Simulation summary

| Formula | Space group | Functional | Shortest distance from I to its first shell of neighbours [Å] | Longest distance from I to its first shell of neighbours [Å] |
|---|---|---|---|---|
| MgSbSe2I | C2/m | r2SCAN | 2.845 | 2.845 |
| Li₂TeIBr₅ | Cm | HSE06+D3 | 2.841 | 3.040 |
| GaNaRb₂I₄ | P2/m | r2SCAN | 3.316 | 3.668 |